First-principles data

Q: What does r2SCAN+U give for Ca2NiMoO6 (R3)?
A: The calculated E_g^dir is 2.40 eV.

Q: What does r²SCAN give for zinc-blende MnTe?
A: The E_f is -0.6 eV/atom.
Experiment gives MnTe (P63/mmc) a formation enthalpy of -108.7 kJ/mol (298 K).